Crystal & Space group & System & Theory & Remark & Result \\
\hline
Ti₆CON & P4₂nm & - & HSE06 hybrid DFT & - & electronic density of states near the Fermi level (within about 0.4 eV) 0.350 states/eV per atom \\
V3Rh7 & C2/m & - & DFT (PBEsol) & - & electronic density of states near the Fermi level (within about 0.2 eV) 0.834 states/eV per atom; G_H 144.3 GPa; aggregate Young's modulus Y (VRH) 369.0 GPa; VRH Poisson's ratio 0.278; longitudinal sound speed in the polycrystalline material 6.558 km/s; v_t (polycrystal) 3.635 km/s \\
MgCd₃Hg₂S₆ & Cm & Ga atom occupying a Hg lattice site (site 1 of 2), 1 out of 6 & r2SCAN meta-GGA & - & cell length a 13.65 Å; b lattice parameter 4.159 Å; lattice parameter c 11.66 Å; doped-site bond distance d_avg, averaged over the 4 nearest neighbours 2.318 Å; relative change in mean atomic volume -0.474 % \\
KMnSb & P4/nmm & (100) facet, 4.5 Å thick layer & r2SCAN meta-GGA & not the ground state; doubtful: it includes the strain energy of another functional's geometry & surface energy 0.43 J/m^2 \\
Ti7Rh & Immm & (100) surface, 7.7 Å film & r2SCAN meta-GGA & - & electronic density of states near the Fermi level (within about 0.2 eV) 1.285 states/eV per atom \\
ScHf₂Zr₄Ti & P4/mmm & neutral Sc on the Hf site (next to 4 Ti and 8 Zr), 32-atom cell, chemical potentials of the pure elements & DFT (PBEsol) & - & E_f 0.00 eV \\
Ba₂Au₃Sn₄Bi & P4̄m2 & neutral Ba vacancy, 30-atom cell, chemical potentials of the pure elements & DFT (PBEsol) & - & E_f 2.05 eV \\
Ir₂AuZn₃ & P4/mmm & (101) facet, 11.6 Å thick layer & r2SCAN meta-GGA & - & surface energy 1.91 J/m^2 \\